DFT results

formula; case; method; remark; zinc-67 quadrupolar coupling C_Q [MHz]
amorphous InGaZnO4; Zn atom (bonded to 4 O at 1.92 to 2.04 Å), quenched structure 3, no defects; HSE06 on r2SCAN geometries; "such values missed their lab check; a learned potential made the glass"; 18.0